DFT results

* gas-phase dissociation GaMe3(PH3) → GaMe3 + PH3: CCSD(T)//ωB97X-D3(BJ) (remark: not checked against measurements) BDE at 0 K 0.29 eV